DFT results

ordered InP0.5As0.5 (P-4m2) by DFT (r2SCAN) → c33 91.49 GPa, c44 42.59 GPa, ν (Hill average) 0.283, HV (empirical estimate) 4.851 GPa, longitudinal wave speed cL in a polycrystal 4.544 km s⁻¹, polycrystalline shear wave velocity 2.499 km s⁻¹
alpha-NaCoO2 by DFT (r2SCAN) → c33 245.9 GPa, c44 85.07 GPa, ν (Hill average) 0.231, longitudinal wave speed cL in a polycrystal 7.657 km s⁻¹, polycrystalline shear wave velocity 4.529 km s⁻¹, θD^el 710.9 K
TaInO2 (P-6m2) by DFT (PBE) → c33 194.1 GPa, c44 22.38 GPa, ħω_p (directional average) 4.506 eV, ωp (basal plane) 5.426 eV, intraband plasma frequency ωp (E ∥ c) 1.418 eV, (ρλ)_avg over directions 15.82 10⁻¹⁶ Ω m²
ordered In0.5Ga0.5Se (P4/mmm) by PBEsol+D3(BJ) → c33 123.0 GPa, c44 16.76 GPa, ν (Hill average) 0.346, longitudinal wave speed cL in a polycrystal 3.942 km s⁻¹, polycrystalline shear wave velocity 1.914 km s⁻¹, θD^el 230.1 K
In2GaAs3 (I-4m2), constrained to the In2GaP3 lattice by DFT (PBE) → c33 114.5 GPa, c44 38.14 GPa, ν (Hill average) 0.352, longitudinal wave speed cL in a polycrystal 4.628 km s⁻¹, polycrystalline shear wave velocity 2.214 km s⁻¹, θD^el 255.2 K
GaN (P-6m2) by rev-vdW-DF2 → c33 26.33 GPa, c44 15.37 GPa
GaP (R-3m) by DFT (PBEsol) → c33 182.2 GPa, c44 43.74 GPa, ν (Hill average) 0.229, HV (empirical estimate) 7.564 GPa, longitudinal wave speed cL in a polycrystal 5.913 km s⁻¹, polycrystalline shear wave velocity 3.507 km s⁻¹; vs measured: GaP (F-43m): Poisson's ratio = 0.31 (single crystal), Knoop hardness = 9.5 GPa, longitudinal speed of sound = 6.32 km/s (298 K), transverse speed of sound = 3.75 km/s
Sc2InN3 (P-3m1) by DFT (PBEsol) → c33 384.9 GPa, c44 102.6 GPa
Ta2Mo2Se7Te (P3m1) by PBE+D3(BJ) → c33 64.81 GPa, c44 13.96 GPa, ν (Hill average) 0.249
ordered CdS0.5Te0.5 (P-4m2) by LAK → c33 49.19 GPa, c44 24.57 GPa, ν (Hill average) 0.338, longitudinal wave speed cL in a polycrystal 3.623 km s⁻¹, polycrystalline shear wave velocity 1.791 km s⁻¹, θD^el 189.1 K
SrBa2F6 (P-3m1) by DFT (PBEsol) → c33 102.4 GPa, c44 28.70 GPa, ν (Hill average) 0.315, longitudinal wave speed cL in a polycrystal 4.562 km s⁻¹, polycrystalline shear wave velocity 2.371 km s⁻¹, θD^el 300.6 K
tetragonal TlSe by DFT (PBE) → c33 57.84 GPa, c44 6.16 GPa, ν (Hill average) 0.314, longitudinal wave speed cL in a polycrystal 2.072 km s⁻¹, polycrystalline shear wave velocity 1.079 km s⁻¹, θD^el 115.1 K; vs measured: Debye temperature = 180 K (tetragonal)